Computed values

compound & case & method & remark & result \\
\hline
gas-phase reaction [InH2Me]2 → 2 InH2Me & - & a collision-limit estimate on r2SCAN-D4//PBE0-D3(BJ) & not checked against measurements & maximum possible log10 k∞ at 200 °C, k∞ in s⁻¹ 6.9; maximum possible log10 k∞ at 300 °C, k∞ in s⁻¹ 8.9; maximum possible log10 k∞ at 400 °C, k∞ in s⁻¹ 10.3 \\
gas-phase reaction MgCp(NMe2) → MgCp + NMe2 & - & a collision-limit estimate on CCSD(T)//PBE0-D3(BJ) & not checked against measurements & maximum possible log10 k∞ at 200 °C, k∞ in s⁻¹ -12.5; maximum possible log10 k∞ at 300 °C, k∞ in s⁻¹ -7.0; maximum possible log10 k∞ at 400 °C, k∞ in s⁻¹ -3.1 \\
gas-phase reaction Co(Me-amd)2 → Co(Me-amd) + Me-amd & Me-amd: N,N'-dimethylacetamidinato & a collision-limit estimate on ωB97M(2)//PBE0-D3(BJ) & not checked against measurements; a ground state's spin is unsure & maximum possible log10 k∞ at 200 °C, k∞ in s⁻¹ -23.6; maximum possible log10 k∞ at 300 °C, k∞ in s⁻¹ -16.0; maximum possible log10 k∞ at 400 °C, k∞ in s⁻¹ -10.7 \\
the gas-phase reaction GaCl2(OtBu) → GaCl2 + OtBu & - & a collision-limit estimate on CCSD(T)//PBE0-D3(BJ) & not checked against measurements & maximum possible log10 k∞ at 200 °C, k∞ in s⁻¹ -22.4; maximum possible log10 k∞ at 300 °C, k∞ in s⁻¹ -15.0; maximum possible log10 k∞ at 400 °C, k∞ in s⁻¹ -9.8 \\
gas-phase reaction Zr(NMe2)3(StBu) → Zr(NMe2)3 + StBu & - & a collision-limit estimate on r2SCAN-D4//PBE0-D3(BJ) & not checked against measurements & maximum possible log10 k∞ at 200 °C, k∞ in s⁻¹ -20.8; maximum possible log10 k∞ at 300 °C, k∞ in s⁻¹ -13.7; maximum possible log10 k∞ at 400 °C, k∞ in s⁻¹ -8.7 \\
the gas-phase reaction TaO(OiPr)3 → TaO(OiPr)2 + OiPr & - & a collision-limit estimate on ωB97M-V//PBE0-D3(BJ) & not checked against measurements & maximum possible log10 k∞ at 200 °C, k∞ in s⁻¹ -32.7; maximum possible log10 k∞ at 300 °C, k∞ in s⁻¹ -23.3; maximum possible log10 k∞ at 400 °C, k∞ in s⁻¹ -16.7 \\
gas-phase reaction MoCl(NMe2)4 → MoCl(NMe2)3 + NMe2 & - & a collision-limit estimate on r2SCAN-D4//PBE0-D3(BJ) & not checked against measurements & maximum possible log10 k∞ at 200 °C, k∞ in s⁻¹ -2.0; maximum possible log10 k∞ at 300 °C, k∞ in s⁻¹ 1.7; maximum possible log10 k∞ at 400 °C, k∞ in s⁻¹ 4.3 \\
gas-phase reaction AsH2(NCO) → AsH2 + NCO & - & a collision-limit estimate on ωB97M-V//PBE0-D3(BJ) & not checked against measurements & maximum possible log10 k∞ at 200 °C, k∞ in s⁻¹ -16.0; maximum possible log10 k∞ at 300 °C, k∞ in s⁻¹ -10.1; maximum possible log10 k∞ at 400 °C, k∞ in s⁻¹ -6.0 \\
gas-phase reaction GeCl3(NH2) → GeCl2(NH2) + Cl & - & a collision-limit estimate on PBE0-D3(BJ) & not checked against measurements & maximum possible log10 k∞ at 200 °C, k∞ in s⁻¹ -23.7; maximum possible log10 k∞ at 300 °C, k∞ in s⁻¹ -16.6; maximum possible log10 k∞ at 400 °C, k∞ in s⁻¹ -11.6 \\
gas-phase reaction GeMe2F2 → GeMeF2 + Me & - & a collision-limit estimate on ωB97M-V//PBE0-D3(BJ) & not checked against measurements & maximum possible log10 k∞ at 200 °C, k∞ in s⁻¹ -19.0; maximum possible log10 k∞ at 300 °C, k∞ in s⁻¹ -12.4; maximum possible log10 k∞ at 400 °C, k∞ in s⁻¹ -7.8 \\
gas-phase reaction As(NH2)3 → As(NH2)2 + NH2 & - & a collision-limit estimate on CCSD(T)//PBE0-D3(BJ) & not checked against measurements & maximum possible log10 k∞ at 200 °C, k∞ in s⁻¹ -13.6; maximum possible log10 k∞ at 300 °C, k∞ in s⁻¹ -8.0; maximum possible log10 k∞ at 400 °C, k∞ in s⁻¹ -4.0 \\
gas-phase reaction Al(tBu)Cl2 → AlCl2 + tBu & - & a collision-limit estimate on PBE0-D3(BJ) & not checked against measurements & maximum possible log10 k∞ at 200 °C, k∞ in s⁻¹ -11.2; maximum possible log10 k∞ at 300 °C, k∞ in s⁻¹ -5.9; maximum possible log10 k∞ at 400 °C, k∞ in s⁻¹ -2.2 \\
the gas-phase reaction SeH(SMe) → SeH + SMe & - & a collision-limit estimate on CCSD(T)//PBE0-D3(BJ) & not checked against measurements & maximum possible log10 k∞ at 200 °C, k∞ in s⁻¹ -8.1; maximum possible log10 k∞ at 300 °C, k∞ in s⁻¹ -3.7; maximum possible log10 k∞ at 400 °C, k∞ in s⁻¹ -0.7 \\
gas-phase reaction Ir(iPr-amd)(C2H4)2 → Ir(C2H4)2 + iPr-amd & iPr-amd: N,N'-diisopropylacetamidinato & a collision-limit estimate on ωB97M(2)//PBE0-D3(BJ) & not checked against measurements; far from the other functionals & maximum possible log10 k∞ at 200 °C, k∞ in s⁻¹ -19.3; maximum possible log10 k∞ at 300 °C, k∞ in s⁻¹ -12.2; maximum possible log10 k∞ at 400 °C, k∞ in s⁻¹ -7.3 \\
gas-phase reaction Sn(vinyl)4 → Sn(vinyl)3 + vinyl & - & a collision-limit estimate on r2SCAN-D4//PBE0-D3(BJ) & not checked against measurements & maximum possible log10 k∞ at 200 °C, k∞ in s⁻¹ -12.4; maximum possible log10 k∞ at 300 °C, k∞ in s⁻¹ -6.9; maximum possible log10 k∞ at 400 °C, k∞ in s⁻¹ -3.0 \\
gas-phase reaction InEt2(hmds) → InEt(hmds) + Et & hmds: bis(trimethylsilyl)amido & a collision-limit estimate on PBE0-D3(BJ) & not checked against measurements & maximum possible log10 k∞ at 200 °C, k∞ in s⁻¹ -5.1; maximum possible log10 k∞ at 300 °C, k∞ in s⁻¹ -0.7; maximum possible log10 k∞ at 400 °C, k∞ in s⁻¹ 2.5 \\
gas-phase reaction TeH(iBu) → TeH + iBu & - & a collision-limit estimate on ωB97M-V//PBE0-D3(BJ) & not checked against measurements; spin-orbit coupling is treated only roughly & maximum possible log10 k∞ at 200 °C, k∞ in s⁻¹ -5.3; maximum possible log10 k∞ at 300 °C, k∞ in s⁻¹ -1.3; maximum possible log10 k∞ at 400 °C, k∞ in s⁻¹ 1.6 \\
gas-phase reaction Mn(thd)2 → Mn(thd) + thd & thd: 2,2,6,6-tetramethyl-3,5-heptanedionato & a collision-limit estimate on r2SCAN-D4//PBE0-D3(BJ) & not checked against measurements & maximum possible log10 k∞ at 200 °C, k∞ in s⁻¹ -26.5; maximum possible log10 k∞ at 300 °C, k∞ in s⁻¹ -18.1; maximum possible log10 k∞ at 400 °C, k∞ in s⁻¹ -12.1 \\
gas-phase reaction [TiF4]2 → 2 TiF4 & - & a collision-limit estimate on CCSD(T)//PBE0-D3(BJ) & not checked against measurements & maximum possible log10 k∞ at 200 °C, k∞ in s⁻¹ 12.0; maximum possible log10 k∞ at 300 °C, k∞ in s⁻¹ 13.0 \\
the gas-phase reaction [ZnMe(SH)]2 → 2 ZnMe(SH) & - & a collision-limit estimate on PBE0-D3(BJ) & not checked against measurements & maximum possible log10 k∞ at 200 °C, k∞ in s⁻¹ 9.5; maximum possible log10 k∞ at 300 °C, k∞ in s⁻¹ 11.0; maximum possible log10 k∞ at 400 °C, k∞ in s⁻¹ 12.1 \\
gas-phase reaction Ga(iPr-fmd)3 → Ga(iPr-fmd)2 + iPr-fmd & iPr-fmd: N,N'-diisopropylformamidinato & a collision-limit estimate on r2SCAN-D4//PBE0-D3(BJ) & not checked against measurements & maximum possible log10 k∞ at 200 °C, k∞ in s⁻¹ -14.5; maximum possible log10 k∞ at 300 °C, k∞ in s⁻¹ -8.0; maximum possible log10 k∞ at 400 °C, k∞ in s⁻¹ -3.5 \\
gas-phase reaction [Sc(NCO)3]2 → 2 Sc(NCO)3 & - & a collision-limit estimate on CCSD(T)//PBE0-D3(BJ) & not checked against measurements & maximum possible log10 k∞ at 200 °C, k∞ in s⁻¹ -7.4; maximum possible log10 k∞ at 300 °C, k∞ in s⁻¹ -2.7; maximum possible log10 k∞ at 400 °C, k∞ in s⁻¹ 0.6 \\
gas-phase reaction [AlH3]2 → 2 AlH3 & - & a collision-limit estimate on ωB97M-V//PBE0-D3(BJ) & not checked against measurements & maximum possible log10 k∞ at 200 °C, k∞ in s⁻¹ 1.4; maximum possible log10 k∞ at 300 °C, k∞ in s⁻¹ 4.1; maximum possible log10 k∞ at 400 °C, k∞ in s⁻¹ 5.9 \\
the gas-phase reaction AsCl2(NMe2) → AsCl2 + NMe2 & - & a collision-limit estimate on CCSD(T)//PBE0-D3(BJ) & not checked against measurements & maximum possible log10 k∞ at 200 °C, k∞ in s⁻¹ -8.8; maximum possible log10 k∞ at 300 °C, k∞ in s⁻¹ -4.0; maximum possible log10 k∞ at 400 °C, k∞ in s⁻¹ -0.5 \\